## CdZn4Se5 (Cm), neutral Cd-on-Zn antisite defect (site 2 of 4), periodic cell with 30 atoms
DFT (PBEsol) results
mean outward relaxation of the nearest neighbours around the defect: 0.148 Å
maximum change in position of a host atom: 0.158 Å

## K2WO4 (C2/m), neutral O-site vacancy (site 1 of 3), periodic cell with 28 atoms
r2SCAN meta-GGA results
mean outward relaxation of the nearest neighbours around the defect: 0.283 Å
maximum change in position of a host atom: 0.376 Å

## Pt3SSe5 (P3m1), neutral Se-site vacancy (site 1 of 5), periodic cell with 36 atoms
PBE+D3(BJ) results
mean outward relaxation of the nearest neighbours around the defect: 0.016 Å
maximum change in position of a host atom: 0.079 Å

## MgCdTe2 (R3m), neutral Te-site vacancy (next to 1 Cd and 3 Mg), periodic cell with 28 atoms
DFT (PBEsol) results
mean outward relaxation of the nearest neighbours around the defect: -0.362 Å
maximum change in position of a host atom: 1.177 Å

## Na4Li2MnCl8 (I4/mmm), neutral Na-site vacancy, periodic cell with 30 atoms
DFT (PBE) results
mean outward relaxation of the nearest neighbours around the defect: 0.013 Å
maximum change in position of a host atom: 0.361 Å

## RuIr2Si6 (P-3m1), neutral Si-site vacancy (next to 1 Ir, 3 Ru and 6 Si), periodic cell with 36 atoms
r2SCAN meta-GGA results
mean outward relaxation of the nearest neighbours around the defect: -0.024 Å
maximum change in position of a host atom: 0.233 Å

## Ga4TeSe2S (P3m1), neutral Ga-on-S antisite defect, periodic cell with 32 atoms
PBE+D3(BJ) results
mean outward relaxation of the nearest neighbours around the defect: 0.050 Å
maximum change in position of a host atom: 0.140 Å

## SiGe2N4 (P2_1/m), neutral Si-site vacancy, periodic cell with 28 atoms
DFT (PBEsol) results
mean outward relaxation of the nearest neighbours around the defect: 0.061 Å
maximum change in position of a host atom: 0.180 Å

## GeSe (Pnma), neutral Se-site vacancy, biaxial ε∥ = +2% on (100), 32 atoms/cell
rVV10 results
mean outward relaxation of the nearest neighbours around the defect: -0.444 Å
maximum change in position of a host atom: 0.469 Å

## BaPbZr2O6 (Amm2), neutral O-site vacancy (6-fold site), periodic cell with 30 atoms
DFT (PBEsol) results
mean outward relaxation of the nearest neighbours around the defect: 0.120 Å
maximum change in position of a host atom: 0.439 Å

## VWN2 (Imm2), neutral W vacancy, 32-atom cell
r2SCAN meta-GGA results
mean outward relaxation of the nearest neighbours around the defect: 0.063 Å
maximum change in position of a host atom: 0.091 Å

## SnTe (R-3m), neutral Te-on-Sn antisite defect, biaxial ε∥ = +0.75% on (0001), 32 atoms/cell
DFT (PBEsol) results
mean outward relaxation of the nearest neighbours around the defect: 0.058 Å
maximum change in position of a host atom: 0.059 Å